At the LDA level, (Er, F) co-doped anatase TiO2 (1 Er_Ti + 1 F_O in 8 f.u.) (lowest arrangement found, stress-free) (remark: the same calculation in r2SCAN+rVV10 missed its lab check; these methods wrongly put other TiO2 phases below rutile) shows an energy relative to rutile of -49.7 meV per formula unit.
At the LDA level, (Al, F) co-doped anatase TiO2 (1 Al_Ti + 1 F_O in 16 f.u.) (lowest arrangement found, stress-free) (remark: the same calculation in r2SCAN+rVV10 missed its lab check; these methods wrongly put other TiO2 phases below rutile) shows an energy relative to rutile of -15.4 meV per formula unit.
According to LDA, an α-PbO2-type TiO2 supercell (8 formula units) containing 2 Er on the Ti sublattice and 1 oxygen vacancy (lowest arrangement found, stress-free) (remark: the same calculation in r2SCAN+rVV10 missed its lab check; the α-PbO2-type cell is probably only metastable; the α-PbO2-type cell is partly reconstructed; these methods wrongly put other TiO2 phases below rutile; the α-PbO2-type cell's phonons weren't tested) has an energy relative to rutile of -123.9 meV per formula unit.
According to LDA, Ga/Ta co-substituted anatase TiO2 with 3 Ga and 3 Ta on the Ti sublattice per 8 f.u. (one quasi-random cell, stress-free) (remark: the same calculation in r2SCAN+rVV10 missed its lab check; these methods wrongly put other TiO2 phases below rutile) has an energy relative to rutile of 71.0 meV per formula unit.
At the LDA level, Ga/Mo co-substituted anatase TiO2 with 2 Ga and 1 Mo on the Ti sublattice per 8 f.u. (lowest arrangement found, stress-free) (remark: the same calculation in r2SCAN+rVV10 missed its lab check; these methods wrongly put other TiO2 phases below rutile) shows an energy relative to rutile of 13.2 meV per formula unit.
According to HSE06 on r²SCAN+rVV10 geometries, an α-PbO2-type TiO2 supercell of 8 formula units with 2 Ti replaced by Al and another 2 by Ta (lowest arrangement found, stress-free) (remark: the same calculation in r2SCAN+rVV10 missed its lab check; these methods wrongly put other TiO2 phases below rutile; the α-PbO2-type cell's phonons weren't tested) has an energy relative to rutile of -37.6 meV per formula unit.
At the PBEsol level, an α-PbO2-type TiO2 supercell of 8 formula units with 1 Ti replaced by Mg and another 1 by W (lowest arrangement found, stress-free) (remark: the same calculation in r2SCAN+rVV10 missed its lab check; these methods wrongly put other TiO2 phases below rutile; the α-PbO2-type cell's phonons weren't tested) shows an energy relative to rutile of -21.4 meV per formula unit.
At the LDA level, anatase TiO2 with 1 Lu for Ti and 1 interstitial H in 8 formula units (lowest arrangement found, stress-free) (remark: the same calculation in r2SCAN+rVV10 missed its lab check; these methods wrongly put other TiO2 phases below rutile) shows an energy relative to rutile of -8.7 meV per formula unit.
At the LDA level, α-PbO2-type TiO2 with 2 Sc for Ti and 2 Sb for Ti in 8 formula units (lowest arrangement found, stress-free) (remark: the same calculation in r2SCAN+rVV10 missed its lab check; the α-PbO2-type cell is partly reconstructed; these methods wrongly put other TiO2 phases below rutile; the α-PbO2-type cell's phonons weren't tested) shows an energy relative to rutile of -63.0 meV per formula unit.
At the HSE06 on r²SCAN+rVV10 geometries level, the 8-formula-unit brookite TiO2 cell containing 2 La in place of Ti and 1 vacant O site (lowest arrangement found, stress-free) (remark: the same calculation in r2SCAN+rVV10 missed its lab check; the rutile cell is probably only metastable; the rutile cell is partly reconstructed; the brookite cell is probably only metastable; the brookite cell is partly reconstructed; these methods wrongly put other TiO2 phases below rutile; the brookite cell's phonons weren't tested) shows an energy relative to rutile of -104.5 meV per formula unit.
At the HSE06 on r²SCAN+rVV10 geometries level, brookite TiO2 with 2 Ti replaced by Hf in a cell of 8 formula units (one quasi-random cell, stress-free) (remark: the same calculation in r2SCAN+rVV10 missed its lab check; these methods wrongly put other TiO2 phases below rutile; the brookite cell's phonons weren't tested) shows an energy relative to rutile of -48.5 meV per formula unit.
According to HSE06 on r²SCAN+rVV10 geometries, anatase TiO2 with 3 Hf for Ti in 8 formula units (one quasi-random cell, stress-free) (remark: the same calculation in r2SCAN+rVV10 missed its lab check; these methods wrongly put other TiO2 phases below rutile) has an energy relative to rutile of -88.6 meV per formula unit.